- interstitial O2 in amorphous In-Zn-O (In:Zn = 1:2), at a site beside a void where it rests at charge 0 as a triplet O2 molecule, with O bonded to In at 2.52 Å, In at 2.55 Å, and O bonded to Zn at 2.49 Å, Fermi level at the conduction band minimum, against O2 gas: HSE06 hybrid DFT (remark: a learned potential made the glass; not checked against measurements, and a related check on crystals missed; without dispersion; one site in one model; includes a lasting rearrangement of the glass) charged-state formation energy (q = -2) 0.29 eV
- bare ruthenium (0001) substrate, band of the antisymmetric N-C stretch of CH3 bonded to N (mixed with the rock of CH3 bonded to N; skeletal bend at Ru bonded to N and 9 Ru; one mode per cell) at the reacting site before the step NMe2* + H* → HNMe2 (earlier: HNMe2 dissociates at a bond to H), slab model with a cell area of 1.0 nm²: DFT (PBEsol) (remark: not checked against measurements) integrated IR absorption intensity per cell, polarised along the surface normal 0.0 km/mol
- Al(N(CH3)2)2Cl on Al/Sc-terminated Al3Sc(111): optB88-vdW//rev-vdW-DF2 (remark: the same calculation in rev-vdW-DF2 missed its lab check) adsorption energy (negative values indicate binding) -2.22 eV, formation energy E_f with respect to solid aluminum and gaseous CH4, NH3, HCl and H2 -0.36 eV
- amorphous Ta2O5, reaction Ta-O + H2 → Ta-H + H-O of one molecule with one Ta-O bond, at one 2.02 Å bond picked as typical, with the attacked Ta bonded to 6 O, and the leaving O to 2 Ta at an angle of 167° to the bond, in the product: r2SCAN+rVV10 (remark: a learned potential made the glass; other bonds change too; reducing the cations instead may be far more favourable; the attacked bond doesn't fully break) Bader charge on the attacked Ta atom 2.92 e, leaving O Bader charge -1.24 e, Bader charge of the molecule's attacking hydrogen -0.44 e, QTAIM charge of the transferred H atom 0.65 e